First-principles data

Crystal, Symmetry, Functional, Result
FeV(PO4)2F2, "P-1, no. 2", r2SCAN+U, principal component of the electric field gradient at the iron site 9.84 ×10²¹ V/m²; EFG asymmetry parameter η at the Fe site 0.19; principal component of the electric field gradient at the vanadium site 6.85 ×10²¹ V/m²; EFG asymmetry parameter η at the V site 0.24; size of the V NMR quadrupolar coupling CQ 8.61 MHz; position of the highest-frequency peak in the vanadium NQR spectrum 1.83 MHz
YMgPd2As2, P63/mmc, r²SCAN, principal component of the electric field gradient at the yttrium site 1.08 ×10²¹ V/m²; EFG asymmetry parameter η at the Y site 0.00; principal component of the electric field gradient at the magnesium site 0.75 ×10²¹ V/m²; EFG asymmetry parameter η at the Mg site 0.00; size of the Mg NMR quadrupolar coupling CQ 3.61 MHz; position of the highest-frequency peak in the magnesium NQR spectrum 1.08 MHz
TiAs2, C2/m, r²SCAN, principal component of the electric field gradient at the titanium site -2.21 ×10²¹ V/m²; EFG asymmetry parameter η at the Ti site 0.47; size of the Ti NMR quadrupolar coupling CQ 13.2 MHz; position of the highest-frequency peak in the titanium NQR spectrum 2.76 MHz
YMgCo2Ge2, "P-3m1, no. 164", r²SCAN, principal component of the electric field gradient at the cobalt site 4.83 ×10²¹ V/m²; EFG asymmetry parameter η at the Co site 0.00; size of the Co NMR quadrupolar coupling CQ 49.1 MHz; position of the highest-frequency peak in the cobalt NQR spectrum 10.5 MHz; principal component of the electric field gradient at the germanium site 2.57 ×10²¹ V/m²; EFG asymmetry parameter η at the Ge site 0.00
Ca2AgZn16, R3m, r²SCAN, principal component of the electric field gradient at the silver site 3.31 ×10²¹ V/m²; EFG asymmetry parameter η at the Ag site 0.00
SbBO3, "C2/c, no. 15", r2SCAN+rVV10, principal component of the electric field gradient at the antimony site -35.7 ×10²¹ V/m²; EFG asymmetry parameter η at the Sb site 0.21; size of the Sb NMR quadrupolar coupling CQ 469 MHz; position of the highest-frequency peak in the antimony NQR spectrum 139 MHz; principal component of the electric field gradient at the boron site 2.71 ×10²¹ V/m²; EFG asymmetry parameter η at the B site 0.21
Cs2AgSbI6, Fm-3m, r2SCAN+rVV10, principal component of the electric field gradient at the cesium site 0.00 ×10²¹ V/m²; principal component of the electric field gradient at the silver site 0.00 ×10²¹ V/m²; principal component of the electric field gradient at the antimony site 0.00 ×10²¹ V/m²; principal component of the electric field gradient at the iodine site 50.3 ×10²¹ V/m²; EFG asymmetry parameter η at the I site 0.00; size of the I NMR quadrupolar coupling CQ 836 MHz
Ca2Pd2Bi, "Immm, no. 71", r²SCAN, principal component of the electric field gradient at the calcium site 1.82 ×10²¹ V/m²; EFG asymmetry parameter η at the Ca site 0.51; size of the Ca NMR quadrupolar coupling CQ 1.79 MHz; position of the highest-frequency peak in the calcium NQR spectrum 0.374 MHz; principal component of the electric field gradient at the palladium site 12.9 ×10²¹ V/m²; EFG asymmetry parameter η at the Pd site 0.35
LaMg7Cu5, "Imm2, no. 44", r²SCAN, principal component of the electric field gradient at the lanthanum site 4.46 ×10²¹ V/m²; EFG asymmetry parameter η at the La site 0.10; size of the La NMR quadrupolar coupling CQ 22.2 MHz; position of the highest-frequency peak in the lanthanum NQR spectrum 4.75 MHz
La2NF2, "P-3m1, no. 164", r2SCAN+rVV10, principal component of the electric field gradient at the lanthanum site -0.31 ×10²¹ V/m²; EFG asymmetry parameter η at the La site 0.00; size of the La NMR quadrupolar coupling CQ 1.54 MHz; position of the highest-frequency peak in the lanthanum NQR spectrum 0.331 MHz; principal component of the electric field gradient at the nitrogen site 0.12 ×10²¹ V/m²; EFG asymmetry parameter η at the N site 0.00
Hf4NbPd3, "P4/mmm, no. 123", r²SCAN, principal component of the electric field gradient at the niobium site 10.5 ×10²¹ V/m²; EFG asymmetry parameter η at the Nb site 0.00; size of the Nb NMR quadrupolar coupling CQ 81.3 MHz; position of the highest-frequency peak in the niobium NQR spectrum 13.5 MHz
Ru2VGe, "P4/mmm, no. 123", r²SCAN, principal component of the electric field gradient at the ruthenium site -1.79 ×10²¹ V/m²; EFG asymmetry parameter η at the Ru site 0.69; size of the Ru NMR quadrupolar coupling CQ 19.9 MHz; position of the highest-frequency peak in the ruthenium NQR spectrum 5.55 MHz; principal component of the electric field gradient at the vanadium site 2.14 ×10²¹ V/m²; EFG asymmetry parameter η at the V site 0.00
SrIn4Sn4, P42/nmc, r²SCAN, principal component of the electric field gradient at the strontium site -1.16 ×10²¹ V/m²; EFG asymmetry parameter η at the Sr site 0.00; size of the Sr NMR quadrupolar coupling CQ 8.55 MHz; position of the highest-frequency peak in the strontium NQR spectrum 1.42 MHz; principal component of the electric field gradient at the indium site -6.87 ×10²¹ V/m²; EFG asymmetry parameter η at the In site 0.81
C28H40NiO2P2, P-1, r2SCAN+rVV10, principal component of the electric field gradient at the nickel site 12.5 ×10²¹ V/m²; EFG asymmetry parameter η at the Ni site 0.70; size of the Ni NMR quadrupolar coupling CQ 49.1 MHz; position of the highest-frequency peak in the nickel NQR spectrum 26.5 MHz; principal component of the electric field gradient at the phosphorus site -7.11 ×10²¹ V/m²; EFG asymmetry parameter η at the P site 0.10
La2Y2S3, C2/m, r2SCAN+rVV10, principal component of the electric field gradient at the lanthanum site 1.60 ×10²¹ V/m²; EFG asymmetry parameter η at the La site 0.75; size of the La NMR quadrupolar coupling CQ 7.98 MHz; position of the highest-frequency peak in the lanthanum NQR spectrum 1.61 MHz; principal component of the electric field gradient at the yttrium site -2.04 ×10²¹ V/m²; EFG asymmetry parameter η at the Y site 0.39
Y6SiP2Te3, "C2/m, no. 12", r2SCAN+rVV10, principal component of the electric field gradient at the silicon site 0.27 ×10²¹ V/m²; EFG asymmetry parameter η at the Si site 0.52; principal component of the electric field gradient at the phosphorus site -0.30 ×10²¹ V/m²; EFG asymmetry parameter η at the P site 0.96
C6H4N2O7U, "C2, no. 5", r2SCAN+rVV10, principal component of the electric field gradient at the uranium site 104 ×10²¹ V/m²; EFG asymmetry parameter η at the U site 0.28
CsBeI3, "C2/m, no. 12", r2SCAN+rVV10, principal component of the electric field gradient at the cesium site 2.15 ×10²¹ V/m²; EFG asymmetry parameter η at the Cs site 0.23; size of the Cs NMR quadrupolar coupling CQ 0.178 MHz; position of the highest-frequency peak in the cesium NQR spectrum 0.038 MHz; principal component of the electric field gradient at the beryllium site -0.166 ×10²¹ V/m²; EFG asymmetry parameter η at the Be site 0.74
V2ZnAl, P4/mmm, r²SCAN, principal component of the electric field gradient at the vanadium site 0.23 ×10²¹ V/m²; EFG asymmetry parameter η at the V site 0.00; size of the V NMR quadrupolar coupling CQ 0.284 MHz; position of the highest-frequency peak in the vanadium NQR spectrum 0.061 MHz; principal component of the electric field gradient at the zinc site -5.95 ×10²¹ V/m²; EFG asymmetry parameter η at the Zn site 0.00
Hg3TeS2, "Cc, no. 9", r2SCAN+rVV10, principal component of the electric field gradient at the tellurium site -4.77 ×10²¹ V/m²; EFG asymmetry parameter η at the Te site 0.70
BaYbMgAs2, "Cmc21, no. 36", r2SCAN+rVV10, principal component of the electric field gradient at the barium site -5.41 ×10²¹ V/m²; EFG asymmetry parameter η at the Ba site 0.64; size of the Ba NMR quadrupolar coupling CQ 30.8 MHz; position of the highest-frequency peak in the barium NQR spectrum 16.4 MHz; principal component of the electric field gradient at the magnesium site 1.04 ×10²¹ V/m²; EFG asymmetry parameter η at the Mg site 0.89
Ba3SrFe2O9, "P-3m1, no. 164", r2SCAN+U, principal component of the electric field gradient at the strontium site -3.66 ×10²¹ V/m²; EFG asymmetry parameter η at the Sr site 0.00; size of the Sr NMR quadrupolar coupling CQ 27.0 MHz; position of the highest-frequency peak in the strontium NQR spectrum 4.49 MHz; principal component of the electric field gradient at the iron site 0.193 ×10²¹ V/m²; EFG asymmetry parameter η at the Fe site 0.00
AgCuCrF6, "C2/c, no. 15", r2SCAN+U, principal component of the electric field gradient at the chromium site -1.38 ×10²¹ V/m²; EFG asymmetry parameter η at the Cr site 0.55; size of the Cr NMR quadrupolar coupling CQ 5.02 MHz; position of the highest-frequency peak in the chromium NQR spectrum 2.63 MHz
Ba2PaIrO6, "Fm-3m, no. 225", r²SCAN, principal component of the electric field gradient at the barium site 0.00 ×10²¹ V/m²; principal component of the electric field gradient at the protactinium site 0.00 ×10²¹ V/m²; principal component of the electric field gradient at the iridium site 0.00 ×10²¹ V/m²; principal component of the electric field gradient at the oxygen site 5.84 ×10²¹ V/m²; EFG asymmetry parameter η at the O site 0.00; size of the O NMR quadrupolar coupling CQ 3.62 MHz